Calculated properties

amorphous SiO2 film surface with an areal OH density of 4.1/nm², reaction Mo(CO)6 → Mo(CO)5* + CO at a full inhibitor layer of butanoic acid (bound by nPrCOOH + OH* → C4H7O2* + H2O; 3.4 per nm²), less one molecule per cell,, supercell area 1.45 nm², p_gas = 10 Pa | transition-state theory on HSE06-D3(BJ)//r2SCAN+rVV10 (remark: not checked against measurements; one patch of a glass that a learned potential made; the slab has a lower form; with estimated vibrations) | log10 of net reaction events per site per second at 150 °C, disregarding competing reactions -8.2 | log10 of net reaction events per site per second at 250 °C, disregarding competing reactions -6.7 | log10 of net reaction events per site per second at 350 °C, disregarding competing reactions -5.7
OH-terminated a-MoO3 (4.1 OH/nm²) as a model for molybdenum native oxide, reaction Ru(EtCp)(NC4H4) → RuC11H13N(H)* (in which the surface's O-H bond parts, with what it took from the surface in brackets; Ru(EtCp)(NC4H4) = (ethylcyclopentadienyl)(pyrrolyl)ruthenium), supercell area 1.46 nm², p_gas = 10 Pa | transition-state theory on HSE06-D3(BJ)//r2SCAN+rVV10 (remark: r2SCAN+rVV10 missed its lab check on sticking probabilities; a higher saddle may lie on the way; its electronic state is in doubt; no saddle was found; one patch of a glass that a learned potential made; the product can fall back, so it assumes a further step that takes 1 s) | log10 of net reaction events per site per second at 150 °C, disregarding competing reactions 4.0 | log10 of net reaction events per site per second at 250 °C, disregarding competing reactions 0.8 | log10 of net reaction events per site per second at 350 °C, disregarding competing reactions -1.7 | log10 of net reaction events per site per second at 450 °C, disregarding competing reactions -3.5
amorphous HfO2 film surface with an areal OH density of 6.7/nm², reaction Hf(NMe2)4 → HfC8H24N4(H)* (in which the surface's O-H bond parts, with what it took from the surface in brackets; Hf(NMe2)4 = tetrakis(dimethylamido)hafnium) at a full inhibitor layer of (dimethylamino)trimethylsilane (bound by SiMe3(NMe2) + H* → SiC3H9* + C2H7N; 2.5 per nm²), less one molecule per cell,, supercell area 1.19 nm², p_gas = 10 Pa | transition-state theory on optB88-vdW//r2SCAN+rVV10 (remark: not checked against measurements; from a constrained structure, not a true saddle; one patch of a glass that a learned potential made; the product can fall back, so it assumes a further step that takes 1 s; with estimated vibrations) | log10 of net reaction events per site per second at 150 °C, disregarding competing reactions -2.8 | log10 of net reaction events per site per second at 250 °C, disregarding competing reactions -6.2 | log10 of net reaction events per site per second at 350 °C, disregarding competing reactions -8.5
amorphous TiO2 film surface with an areal OH density of 4.1/nm², reaction O-H* + Si(nPr)(OMe)3 → O-Si(nPr)(OMe)2* + MeOH (Si(nPr)(OMe)3 = trimethoxy(propyl)silane), supercell area 1.46 nm², p_gas = 10 Pa | transition-state theory on optB88-vdW//r2SCAN+rVV10 (remark: r2SCAN+rVV10 missed its lab check on sticking probabilities; one patch of a glass that a learned potential made; the saddle covers only part of the step; the saddle may be that of another motion; with estimated vibrations) | log10 of net reaction events per site per second at 150 °C, disregarding competing reactions 3.4 | log10 of net reaction events per site per second at 250 °C, disregarding competing reactions 2.1 | log10 of net reaction events per site per second at 350 °C, disregarding competing reactions 0.9 | log10 of net reaction events per site per second at 450 °C, disregarding competing reactions 0.0
Ru (0001), bare, reaction Ru(tmm)(CO)3 → Ru(tmm)(CO)2* + CO* (Ru(tmm)(CO)3 = tricarbonyl(trimethylenemethane)ruthenium) at a full inhibitor layer of pyridine (bound by pyridine → pyridine*; 2.5 per nm²), supercell area 1.57 nm², p_gas = 10 Pa | transition-state theory on r2SCAN+rVV10 (remark: not checked against measurements; from a constrained structure, not a true saddle; the inhibitors move aside, over an unknown barrier; the top may be a constrained point on the way into the layer; with estimated vibrations) | log10 of net reaction events per site per second at 150 °C, disregarding competing reactions -10.9 | log10 of net reaction events per site per second at 250 °C, disregarding competing reactions -9.1 | log10 of net reaction events per site per second at 350 °C, disregarding competing reactions -7.9
Si(110) surface with each topmost Si atom capped by one hydrogen atom, reaction Si-H* + PH2(tBu) → Si-PH(tBu)* + H2 (PH2(tBu) = (tert-butyl)phosphine), supercell area 1.25 nm², p_gas = 10 Pa | transition-state theory on ωB97M-V//r2SCAN+rVV10 (remark: r2SCAN+rVV10 missed its lab check on sticking probabilities; with estimated vibrations) | log10 of net reaction events per site per second at 150 °C, disregarding competing reactions -23.3 | log10 of net reaction events per site per second at 250 °C, disregarding competing reactions -18.8 | log10 of net reaction events per site per second at 350 °C, disregarding competing reactions -15.7 | log10 of net reaction events per site per second at 450 °C, disregarding competing reactions -13.5
bare W(110), reaction [C5H4N]* + Mo(NtBu)2(NMe2)2 → NMe2* + [C5H4N]Mo(NtBu)2(NMe2)* (Mo(NtBu)2(NMe2)2 = bis(tert-butylimido)bis(dimethylamido)molybdenum) at a full inhibitor layer of pyridine (bound by pyridine → C5H4N* + ½ H2; 4.7 per nm²), less one molecule per cell,, 1.48 nm² cell, gas at 10 Pa | transition-state theory on rev-vdW-DF2//r2SCAN+rVV10 (remark: not checked against measurements; the product can fall back, so it assumes a further step that takes 1 s; with estimated vibrations) | log10 of net reaction events per site per second at 150 °C, disregarding competing reactions -31.1 | log10 of net reaction events per site per second at 250 °C, disregarding competing reactions -28.9 | log10 of net reaction events per site per second at 350 °C, disregarding competing reactions -27.4
amorphous Al2O3 with 7.2 OH per nm², reaction O-H* + SiMe2(NMe2)2 → O-SiMe2(NMe2)* + HNMe2 (SiMe2(NMe2)2 = bis(dimethylamino)dimethylsilane), 1.11 nm² cell, gas at 10 Pa | transition-state theory on HSE06-D3(BJ)//r2SCAN+rVV10 (remark: r2SCAN+rVV10 missed its lab check on sticking probabilities; a higher saddle may lie on the way; one patch of a glass that a learned potential made; the slab has a lower form) | log10 of net reaction events per site per second at 150 °C, disregarding competing reactions -0.5 | log10 of net reaction events per site per second at 250 °C, disregarding competing reactions -1.4 | log10 of net reaction events per site per second at 350 °C, disregarding competing reactions -2.1 | log10 of net reaction events per site per second at 450 °C, disregarding competing reactions -2.5
clean (100)-oriented TiN surface, reaction MoO2Cl2 → MoO2Cl* + Cl* at a full inhibitor layer of acetylacetone (enol) (bound by Hacac → C5H7O2* + ½ H2; 3.4 per nm²), less one molecule per cell,, supercell area 1.78 nm², p_gas = 10 Pa | transition-state theory on r2SCAN+rVV10 (remark: not checked against measurements; from a constrained structure, not a true saddle; its electronic state is in doubt; the adsorbed precursor is ionized, so this holds only at about one per cell; the rate leaves out the wait in a deeper state, so may be far too fast; the top may be a constrained point on the way into the layer; with estimated vibrations) | log10 of net reaction events per site per second at 250 °C, disregarding competing reactions 4.2 | log10 of net reaction events per site per second at 400 °C, disregarding competing reactions 4.2 | log10 of net reaction events per site per second at 550 °C, disregarding competing reactions 4.1
Cu2O(100) with 5.6 bridging OH per nm² (a model of copper's native oxide), carrying the product of Ru(EtCp)2 → C14H17Ru* + H* (by C-H scission, and then H2O leaves to the gas, taking the surface's OH with it), reaction Ru(EtCp)(C7H8)* + H2 → RuH(C7H8)* + EtCpH, supercell area 1.43 nm², p_gas = 10 Pa | transition-state theory on r2SCAN+rVV10 (remark: not checked against measurements; the precursor's own reaction is doubtful; the reference surface relaxed to a lower form; the surface rearranged as it relaxed) | log10 of net reaction events per site per second at 150 °C, disregarding competing reactions -21.2 | log10 of net reaction events per site per second at 250 °C, disregarding competing reactions -15.6 | log10 of net reaction events per site per second at 350 °C, disregarding competing reactions -11.9 | log10 of net reaction events per site per second at 450 °C, disregarding competing reactions -9.5
Mo (110), bare, reaction Mo(NtBu)2(NMe2)2 → Mo(NtBu)(NMe2)2* + NtBu* (Mo(NtBu)2(NMe2)2 = bis(tert-butylimido)bis(dimethylamido)molybdenum), supercell area 1.54 nm², p_gas = 10 Pa | transition-state theory on r2SCAN+rVV10 (remark: this method missed its lab check on sticking probabilities) | log10 of net reaction events per site per second at 150 °C, disregarding competing reactions 4.2 | log10 of net reaction events per site per second at 250 °C, disregarding competing reactions 4.1 | log10 of net reaction events per site per second at 350 °C, disregarding competing reactions 4.1 | log10 of net reaction events per site per second at 450 °C, disregarding competing reactions 4.0
bare Cu(111), reaction Hf(NMe2)4 → C8H23HfN4* + H* (by C-H scission; Hf(NMe2)4 = tetrakis(dimethylamido)hafnium) at a full inhibitor layer of hexafluoroacetylacetone (enol) (bound by Hhfac → C5HO2F6* + ½ H2; 2.7 per nm²), 1.48 nm² cell, gas at 10 Pa | transition-state theory on rev-vdW-DF2//r2SCAN+rVV10 (remark: not checked against measurements; assumes that the H is carried off; the inhibitors move aside, over an unknown barrier; with estimated vibrations) | log10 of net reaction events per site per second at 150 °C, disregarding competing reactions -13.3 | log10 of net reaction events per site per second at 250 °C, disregarding competing reactions -11.8 | log10 of net reaction events per site per second at 350 °C, disregarding competing reactions -10.7
hydroxylated (-111) surface of monoclinic ZrO2, with 4.5 bridging OH groups per nm², reaction BuPO3H2 → O2P(OH)Bu* + H* (by O-H scission; BuPO3H2 = butylphosphonic acid), supercell area 1.33 nm², p_gas = 10 Pa | transition-state theory on r2SCAN+rVV10 (remark: this method missed its lab check on sticking probabilities; a lower path may exist; includes a rearrangement of the surface; the product can fall back, so it assumes a further step that takes 1 s; the product is barely a minimum) | log10 of net reaction events per site per second at 150 °C, disregarding competing reactions 0.0 | log10 of net reaction events per site per second at 250 °C, disregarding competing reactions 0.0 | log10 of net reaction events per site per second at 350 °C, disregarding competing reactions 0.0 | log10 of net reaction events per site per second at 450 °C, disregarding competing reactions 0.0
amorphous Si3N4, surface groups: 4.3 NH2/nm² + 4.3 NH/nm², reaction RuCpEt(CO)2 → RuC9H10O2* (in which the surface's Si-N bond parts; RuCpEt(CO)2 = dicarbonyl(cyclopentadienyl)(ethyl)ruthenium) at a full inhibitor layer of acetic acid (bound by AcOH + NH2* → C2H3O2* + NH3; 4.3 per nm²), less one molecule per cell,, supercell area 1.16 nm², p_gas = 10 Pa | transition-state theory on optB88-vdW//r2SCAN+rVV10 (remark: not checked against measurements; its edge-sharing tetrahedra may be unusually reactive; one patch of a glass that a learned potential made; the product can fall back, so it assumes a further step that takes 1 s; the slab has a lower form; with estimated vibrations) | log10 of net reaction events per site per second at 150 °C, disregarding competing reactions -9.5 | log10 of net reaction events per site per second at 250 °C, disregarding competing reactions -8.4 | log10 of net reaction events per site per second at 350 °C, disregarding competing reactions -8.9
amorphous WO3 with 4.1 OH per nm² (a model of tungsten's native oxide), reaction C2H5O* → C2H4O + H* at a full inhibitor layer of ethanol (bound by EtOH + OH* → C2H5O* + H2O; 3.4 per nm²), 1.46 nm² cell | transition-state theory on optB88-vdW//r2SCAN+rVV10 (remark: r2SCAN+rVV10 missed its lab check on layers' densities and losses; may be too low, as electrons probably enter the slab's coarsely sampled conduction band; one patch of a glass that a learned potential made; the loss may only thin the layer; with estimated vibrations) | log10 of net reaction events per site per second at 150 °C, disregarding competing reactions -17.6 | log10 of net reaction events per site per second at 250 °C, disregarding competing reactions -11.0 | log10 of net reaction events per site per second at 350 °C, disregarding competing reactions -6.6 | log10 of net reaction events per site per second at 450 °C, disregarding competing reactions -3.4
model Ru native oxide: disordered RuO2 overlayer on Ru(0001), 3.8 OH per nm², reaction MoCl5 → MoCl4* + Cl* at a full inhibitor layer of acetic acid (bound by AcOH + OH* → C2H3O2* + H2O; 3.8 per nm²), less one molecule per cell,, supercell area 1.57 nm², p_gas = 10 Pa | transition-state theory on optB88-vdW//r2SCAN+rVV10 (remark: not checked against measurements; its electronic state is in doubt; one patch of a glass that a learned potential made; the product can fall back, so it assumes a further step that takes 1 s; the reference layer relaxed to a lower form; with estimated vibrations) | log10 of net reaction events per site per second at 250 °C, disregarding competing reactions 0.3 | log10 of net reaction events per site per second at 400 °C, disregarding competing reactions -1.2 | log10 of net reaction events per site per second at 550 °C, disregarding competing reactions -3.6